First-principles data

formula  symmetry  system  functional  result
wurtzite ZnO  P63mc  Cr on Zn's site, charge +1, spin 3/2, about Cs symmetry, nucleus: Zn with 4 O at 1.95 to 2.03 Å, 3.29 Å from the atom with the most spin, mean of 2 alike  r2SCAN on HSE06 geometries  ⁶⁷Zn quadrupolar coupling constant C_Q 10.6 MHz; integrated spin magnetization in the atom's Voronoi volume 0.006 electrons
sapphire (Al₂O₃)  -  Zn(Al)–Hᵢ center, charge +1, spin 1/2, about C1 symmetry, nucleus: Zn with 4 O at 1.83 to 2.23 Å and 1 H at 2.03 Å, part of the defect, 2.59 Å from the atom with the most spin  DD-PBE0 on HSE06 geometries  ⁶⁷Zn quadrupolar coupling constant C_Q 47.3 MHz; integrated spin magnetization in the atom's Voronoi volume 0.006 electrons
InGaZnO4  P2/m  Tc on Ga's site, Ga and Zn ordered in rows, charge +1, spin 3/2, about Cs symmetry, nucleus: Zn with 4 O at 1.96 to 2.02 Å, 3.41 Å from the atom with the most spin, mean of 2 alike  HSE06  ⁶⁷Zn quadrupolar coupling constant C_Q 9.98 MHz; EFG asymmetry parameter η 0.76; integrated spin magnetization in the atom's Voronoi volume 0.006 electrons; net s-electron spin within the atom's projector augmented-wave sphere 0.003 electrons; p-orbital spin population in the atom's PAW sphere 0.003 electrons; integrated d spin density inside the atomic PAW sphere 0.002 electrons